Calculations on SiGe₄C in Cm with AM05 yield a calculated band gap of 0.00 eV.

With r2SCAN+rVV10, we obtain for Ni substituting for Ti in BaTiO3 in Amm2 (under +1% of biaxial strain in the (001) plane, 16.7% Ni) a calculated widest gap in the density of states around E_F of 1.112 eV and a calculated electronic gap between occupied and empty levels of 0.564 eV. As measured, undoped BaTiO3 (phase not stated) has a band gap of 3.41 eV (polycrystal, thermal gap extrapolated to 0 K from high-temperature redox enthalpies, high-temperature equilibrium conductivity).

With HSEsol, we obtain for MnCoF₄ in Cmm2 a calculated electronic gap between occupied and empty levels of 4.713 eV and a largest atomic spin magnetic moment of 4.638 μ_B.

Calculations on the (001) surface of PbI2 in P42/mnm (11.8 Å film) with DFT-LDA yield an electron affinity χ of 4.26 eV.

Calculations on the (112̄0) face of wurtzite SiC (hydrogen-terminated film, 6.2 Å thick) with GGA-PBEsol yield an electron affinity χ of 2.03 eV.

Calculations on MoVS₄ in Pmmn with PBE+D3(BJ) yield a calculated band gap of 0.00 eV.

With PET-MAD-S 1.6 (machine-learned potential), we obtain for Pt₁₀AuAlAs₂ in Pmmm a volume of 16.0 A^3/atom.

With HSE, we obtain for SrSe2 in I4/mcm a calculated widest gap in the density of states around E_F of 1.418 eV and a calculated electronic gap between occupied and empty levels of 1.418 eV.

Calculations on a (112̄0)-oriented film of ordered Cd₀.₅Hg₀.₅S (ca. 8 Å thick) with rSCAN yield an electron affinity χ of 4.50 eV.

With r²SCAN, we obtain for Hf substituting for Ta (Hf_Ta) in Li₂TaNbO₆ in R3 (on 1 of 4 sublattice sites) a calculated widest gap in the density of states around E_F of 3.893 eV and a calculated electronic gap between occupied and empty levels of 0.000 eV.

With PBE+D3(BJ), we obtain for InGaAlSb₃ in P3m1 a volume of 31.2 A^3/atom.

Calculations on Ni substituting for Co (Ni_Co) in skutterudite CoSb₃ (25% Ni-doped) with BLYP (remark: doubtful) yield a total spin magnetic moment of the cell of 0.003 μ_B and a largest atomic spin magnetic moment of 0.001 μ_B.

Calculations on Pb substituting for Al (Pb_Al) (next to 1 Ag and 4 Al) in La₂AuAgAl₆ in Cmm2 (on 1 of 18 sublattice sites) with GGA-PBEsol yield a substitution energy E_sub of 0.58 eV.

With GGA-PBEsol, we obtain for the (010) face of HfSiO₄ in Cmmm (slab thickness = 9.8 Å) an electron affinity χ of 5.80 eV.

With HSE06@PBE, we obtain for a sheet of SnO2 in P63mc (5 layers) a calculated E_g (direct) of 3.560 eV. As measured, bulk SnO2 (P42/mnm) has a band gap of 3.5 eV (approximate).

Calculations on the (111) surface of L12 Fe3Pt in Pm-3m (8.6 Å film) with r²SCAN (remark: doubtful: it includes the strain energy of another functional's geometry) yield a surface formation energy of 2.09 J/m².